Calculated properties

* GaN(10-10) with a single F on each outermost Ga and a single H on each outermost N, recoil ejection of H from the surface, H atom 0.65 Å below the topmost atom, with 1 H-N bond to the surface, recoil along the outward surface normal, 0.99 nm² cell, 0 K: DFT-r2SCAN H–N bond length to the surface before the recoil 1.03 angstrom, initial Bader charge of the H recoil atom 0.50 e, avg. Bader charge (bonded N neighbors, pre-kick) -1.52 e